Computed values

Fe$_{3}$Te$_{4}$ (1 1 0) (C2/c), slab: large
functional: r²SCAN
ΔE$_{ads}$(OH) at the r²SCAN level: -0.08 eV

LiCuNi$_{8}$Co$_{8}$Ga$_{6}$O$_{32}$ (0 0 1) (P$\bar{4}$m2), slab: large
functional: r²SCAN
ΔE$_{ads}$(OH) at the r²SCAN level: 0.49 eV

Ti$_{7}$C$_{6}$N (3$\bar{2}$$\bar{1}$2) (R$\bar{3}$), slab: large
functional: r²SCAN
ΔE$_{ads}$(OH) at the r²SCAN level: 0.05 eV

TaPd24Cu2Zn10Al11 (P-3m1), slab: large
functional: r²SCAN
ΔE$_{ads}$(OH) at the r²SCAN level: -2.09 eV
ΔE$_{ads}$(N$_{2}$) at the r²SCAN level: -0.98 eV
r²SCAN relative adsorption energy ΔΔE_ads(OH − N$_{2}$): -1.11 eV

Ti$_{2}$Pd$_{4}$Zn (I4/mmm), slab: large
functional: r²SCAN
remark: −1.45 eV on another face
ΔE$_{ads}$(OH) at the r²SCAN level: -0.64 eV

Cs$_{2}$Pd$_{3}$RhTe$_{6}$ (0001) (R$\bar{3}$m), slab: large
functional: r²SCAN
ΔE$_{ads}$(OH) at the r²SCAN level: 0.54 eV
ΔE$_{ads}$(OOH) at the r²SCAN level: 3.88 eV
r²SCAN relative adsorption energy ΔΔE_ads(OH − OOH): -3.33 eV

Mn$_{2}$FeGa$_{2}$Al (1 1 3) (P4/nmm), slab: large
functional: r²SCAN
ΔE$_{ads}$(OH) at the r²SCAN level: -0.92 eV

LiNi8Ga3O16 (C2), (001) surface
functional: r²SCAN
ΔE$_{ads}$(OH) at the r²SCAN level: 0.76 eV
ΔE$_{ads}$(OOH) at the r²SCAN level: 3.59 eV
r²SCAN relative adsorption energy ΔΔE_ads(OH − OOH): -2.82 eV

NiRuSbTe$_{3}$ (0 0 1) (P2$_{1}$), slab: large
functional: r²SCAN
ΔE$_{ads}$(OH) at the r²SCAN level: 0.52 eV
ΔE$_{ads}$(OOH) at the r²SCAN level: 3.63 eV
r²SCAN relative adsorption energy ΔΔE_ads(OH − OOH): -3.11 eV